[WC] PtSi2Ta in Pmn21: near-Fermi-level density of states (DOS, window half-width ≈ 0.2 eV) = 0.640 states/eV per atom
[AM05] CoHfW in Fmmm: near-Fermi-level density of states (DOS, window half-width ≈ 0.2 eV) = 0.797 states/eV per atom